DFT results

crystal & symmetry & method & excess of the least direct gap over the band gap by DD-r2SCANH [eV] \\
\hline
Sr2MgO2Cl2 & I4/mmm & DD-r2SCANH with spin-orbit coupling & 0.31 \\